Simulation summary

We ran transition-state theory on rev-vdW-DF2//r²SCAN+rVV10 (no better than guessing on published processes) on the initial uptake of tetrakis(dimethylamido)hafnium after the inhibitor acetylacetone (enol) (100 Pa; a layer with a one-molecule gap in each cell wherever it stays) on bare C54-TiSi₂(001) surface relative to amorphous HfO₂ (OH density 6.7 nm⁻²) (p_precursor = 10 Pa) (remark: this method missed its lab check on sticking probabilities; first steps on ideal surfaces, not a film's selectivity; one patch of a glass that a learned potential made; the limits are for a further step that takes 1 s or no time; the slab has a lower form; this approach missed its lab check on selectivity; uptake on HfO2 is rough; uptake on TiSi2(001) may be too low) and found that its lower bound on log10 of the TiSi₂(001):HfO₂ uptake-rate ratio at 150 °C is 10.9 and its upper end of the estimated range of log10 of the TiSi₂(001)-to-HfO₂ uptake rate ratio at 150 °C is 20.4.